DFT results

Within PBEsol+DMFT, tetragonal BaMnRuP2 (I-4m2) is found to have a maximum long-time d-shell magnetic moment in the paramagnetic phase of 1.474 Bohr magnetons, a maximum equal-time d-shell moment of 2.382 Bohr magnetons and a quasiparticle mass renormalisation of 2.447.
Within PBEsol+DMFT, monoclinic Fe5Si (P2/m) is found to have a maximum long-time d-shell magnetic moment in the paramagnetic phase of 2.078 Bohr magnetons and a maximum equal-time d-shell moment of 2.454 Bohr magnetons.
Within PBEsol+DMFT, Fe_Ga in Nb2GaC MAX phase (P63/mmc) (Fe doping level: 12.5%) is found to have a maximum long-time d-shell magnetic moment in the paramagnetic phase of 2.162 Bohr magnetons and a maximum equal-time d-shell moment of 2.536 Bohr magnetons.
cubic CoAl (P213) was studied in PBEsol+DMFT, where its maximum long-time d-shell magnetic moment in the paramagnetic phase equals 0.219 Bohr magnetons and its maximum equal-time d-shell moment equals 1.351 Bohr magnetons.